{"formula": "cubic CaZrO3", "sg": "Pm-3m", "xc": "WC", "remark": "doubtful", "hole effective mass (harmonic mean over directions) [m0]": 1.266}
{"formula": "ordered ZnS0.5Se0.5", "sg": "P3m1", "case": "+0.5% biaxial strain in the (0001) plane", "xc": "r2SCAN", "hole effective mass (harmonic mean over directions) [m0]": 0.378, "total energy per atom referenced to zero strain [meV/atom]": 0.477, "mean in-plane stress (negative in compression) [GPa]": 0.716}
{"formula": "CaMg3H8", "sg": "Immm", "case": "at 1.5 GPa", "xc": "PBEsol", "hole effective mass (harmonic mean over directions) [m0]": 0.792}
{"formula": "Ge5Si", "sg": "Imm2", "case": "+1% biaxial strain in the (001) plane, other dimensions held", "xc": "GFN1-xTB (tight binding)", "remark": "doubtful: the gap is so narrow that the bands may be inverted", "hole effective mass (harmonic mean over directions) [m0]": 0.217}
{"formula": "ordered Hf0.5Zr0.5Se2", "case": "nanosheet, +3% biaxial strain in its plane", "xc": "PBEsol", "hole effective mass (harmonic mean over directions) [m0]": 0.177, "total energy per atom referenced to zero strain [meV/atom]": 17.54, "avg. in-plane σ2D (tension > 0) [N/m]": 2.223}
{"formula": "ordered PbZr0.5Ti0.5O3", "sg": "P4mm", "case": "-0.75% uniaxial strain along [100]", "xc": "PBEsol", "remark": "doubtful", "hole effective mass (harmonic mean over directions) [m0]": 0.494}
{"formula": "SnPbCl4", "sg": "P2/m", "xc": "PBE+rVV10L", "hole effective mass (harmonic mean over directions) [m0]": 1.206}
{"formula": "LiTaO3", "sg": "R-3c", "case": "at 16 GPa", "xc": "AM05", "hole effective mass (harmonic mean over directions) [m0]": 0.690}